When a substitutional Cd impurity at the Y site (site 3 of 3) in Y3ScO6 [R3, rhombohedral] (1 of 9 replaced) is calculated with PBE, the substitutional energy is 7.91 eV.

We ran PBE on a substitutional Co impurity at the Cu site in WMoCuAl5 [P4/mmm, tetragonal] (1 of 4 replaced) and found that its substitutional energy is 0.53 eV.

We ran PBE+D3(BJ) on a substitutional Nb impurity at the Hf site in HfZrS3Te [P3m1, trigonal] (1 of 4 replaced) and found that its substitutional energy is 2.26 eV.

We ran SevenNet-l3i5 (machine-learned potential) on a substitutional vanadium impurity at the Hf site in HfZrN2 [P4/mmm, tetragonal] (1 of 8 replaced) and found that its substitutional energy is 2.22 eV.

We ran revPBE on a substitutional Mn impurity at the Co site in CoNiSi4 [P4/mmm, tetragonal] (1 of 4 replaced) (remark: doubtful: it includes the strain energy of another functional's geometry) and found that its substitutional energy is 1.07 eV.

We ran r²SCAN on a substitutional Au impurity at the Ru site (next to 5 Pd, 3 Re and 4 Ru) in Re2Ru3Pd3 [P-1, triclinic] (1 of 12 replaced) (remark: doubtful: it includes the strain energy of another functional's geometry) and found that its substitutional energy is 0.34 eV.

We ran PBE on a substitutional Al impurity at the Si site (site 4 of 7) in Ge5Si7 [P3m1, trigonal] (1 of 21 replaced) and found that its substitutional energy is 0.46 eV.

When a substitutional F impurity at the O site (next to 4 Li and 2 Ti) in LiTiO2 [P4/mmm, tetragonal] (1 of 16 replaced) is calculated with PBEsol (remark: doubtful: it includes the strain energy of another functional's geometry), the substitutional energy is 0.42 eV.